Computed values

Compound  System  Theory  Remark  Average bond distance in metal layer 1 counting inward from the surface (mean of top and bottom) [angstrom]  Average bond distance in metal layer 2 counting inward from the surface (mean of top and bottom) [angstrom]  Average bond distance in metal layer 3 counting inward from the surface (mean of top and bottom) [angstrom]  Average bond distance in metal layer 4 counting inward from the surface (mean of top and bottom) [angstrom]  Average bond distance in metal layer 5 counting inward from the surface (mean of top and bottom) [angstrom]  Average bond distance in metal layer 6 counting inward from the surface (mean of top and bottom) [angstrom]
a free-standing (011) film of 12 cation layers cut from non-polar orthorhombic (Pbcn) HfO2  indexed on a 4.9 × 5.7 × 5.2 Å cell, bare  r²SCAN+rVV10  not checked against measurements  2.010  2.059  2.087  2.079  2.079  2.082